Computed values

According to r2SCAN+U+rVV10, MnSeO4·5H2O (space group P-1) has a valence band effective density of states Nv at 300 K of 5e+20 per cm³, a ΔE to next VB (same spin) of 0.15 eV and a depth of the opposite-spin valence-band top below the VBM of 2.07 eV.
According to DFT-r2SCAN, Al₃NiZr (space group P2₁/m) has an avg. Im ε_inter for λ from 800 to 2500 nm of 29.
At the DFT-HSE06 level, Ga₂MoO₆ (space group P4₂/mnm) shows a calculated minimum vertical gap between the valence and conduction bands of 2.00 eV and a calculated E_gap with SO coupling of 2.00 eV.
According to DFT-r2SCAN, In₃TaTi₆ (space group P2₁/m) has a DOS at EF of 0.59 per eV per atom.